First-principles data

Crystal, Symmetry, Theory, Electronic DOS in a window of about ±0.2 eV centered on the Fermi energy [states/eV per atom]
Ti3Zr, Cmcm, rev-vdW-DF2, 1.265